First-principles data

We ran r2SCAN on W₂IrRh (space group Pmma, no. 51) (superlattice with a 2 + 2 repeat) and found that its formation energy per atom is -0.2 eV/atom.